First-principles data

According to r²SCAN, Ni3Be2Si4 (space group Imm2) has an electrical resistivity of a square nanowire 8 nm wide at 300 K (r2SCAN) of 21.2 micro-ohm cm.

According to r²SCAN, Dy2Au2In (space group P4/mbm) has an electrical resistivity of a square nanowire 8 nm wide at 300 K (r2SCAN) of 34.7 micro-ohm cm.

According to r²SCAN, Sc7O8 (space group Fm-3m) has an electrical resistivity of a square nanowire 8 nm wide at 300 K (r2SCAN) of 42.1 micro-ohm cm.

At the r²SCAN level, ordered Li3Sn0.5Ge0.5 (space group P4/mmm) shows an electrical resistivity of a square nanowire 8 nm wide at 300 K (r2SCAN) of 29.1 micro-ohm cm.

According to r²SCAN, ordered Hf0.5Zr0.5N (space group P4/mmm) has an electrical resistivity of a square nanowire 8 nm wide at 300 K (r2SCAN) of 21.2 micro-ohm cm.

At the r²SCAN level, Mg2HfIr2Ag (space group P4/mmm) shows an electrical resistivity of a square nanowire 8 nm wide at 300 K (r2SCAN) of 11.7 micro-ohm cm.

According to r²SCAN, CuBe3Al2 (space group P63/mmc) has an electrical resistivity of a square nanowire 8 nm wide at 300 K (r2SCAN) of 24.5 micro-ohm cm.

At the r²SCAN level, Sc2TiN2 (space group P-3m1) shows an electrical resistivity of a square nanowire 8 nm wide at 300 K (r2SCAN) of 33.8 micro-ohm cm.

According to r²SCAN, Sc2Cu3Al5 (space group Cmc21) has an electrical resistivity of a square nanowire 8 nm wide at 300 K (r2SCAN) of 25.5 micro-ohm cm.

According to r²SCAN, Li2BC5 (space group Cmcm) has an electrical resistivity of a square nanowire 8 nm wide at 300 K (r2SCAN) of 18.0 micro-ohm cm.

According to r²SCAN, K2NaAu2 (space group P42/mnm) has an electrical resistivity of a square nanowire 8 nm wide at 300 K (r2SCAN) of 52.0 micro-ohm cm.

According to r²SCAN, TaWCN (space group Pmm2) has an electrical resistivity of a square nanowire 8 nm wide at 300 K (r2SCAN) of 98.0 micro-ohm cm.

At the r²SCAN level, Hf3RuOs2 (space group P4/mmm) shows an electrical resistivity of a square nanowire 8 nm wide at 300 K (r2SCAN) of 33.8 micro-ohm cm.

At the r²SCAN level, TbCoGeH2 (space group P63/mmc) shows an electrical resistivity of a square nanowire 8 nm wide at 300 K (r2SCAN) of 45.6 micro-ohm cm.

According to r²SCAN, InTaS2 (space group P-6m2) has an electrical resistivity of a square nanowire 8 nm wide at 300 K (r2SCAN) of 55.3 micro-ohm cm.

At the r²SCAN level, Sc3Al8Ge (space group Pmmm) shows an electrical resistivity of a square nanowire 8 nm wide at 300 K (r2SCAN) of 29.2 micro-ohm cm.